Simulation summary

r2SCAN ΔSCF on r2SCAN+rVV10 geometries run on bare Ru(0001) slab, surface Ru atom (bonded to H and 9 Ru, and to C of the adsorbate; level with the adsorbate-free surface's top heavy atom; one of 4 alike) beside the adsorbed product of the step ZnEt* → Zn* + Et* (earlier: ZnEt2 dissociates at its bond to Et), surface coverage 0.99 nm⁻² (remark: its lab check passed, but had no case like this; the product may have lower forms) finished: core-level Ru 3d5/2 binding energy (from the Fermi level, calibrated to one measured line) = 279.79 eV, core-level Ru 3d5/2 binding-energy shift (relative to the substrate's own line) = -0.20 eV, initial-state part of the Ru 3d5/2 shift (relative to the substrate's own line) = -0.16 eV, final-state (screening) part of the Ru 3d5/2 shift (relative to the substrate's own line) = -0.04 eV
r2SCAN ΔSCF on r2SCAN+rVV10 geometries run on pristine RuAl (110) facet, surface Ru atom (bonded to 6 Al and 4 Ru, and to S of the adsorbate; 0.1 Å above the adsorbate-free surface's top heavy atom; one of 2 alike) beside intact adsorbed EtSH, surface coverage 1.00 nm⁻² (remark: its lab check passed, but had no case like this; its calibration, in a metal, may not carry over; at best metastable, as a reacted form is lower) finished: core-level Ru 3d5/2 binding energy (from the Fermi level, calibrated to one measured line) = 278.89 eV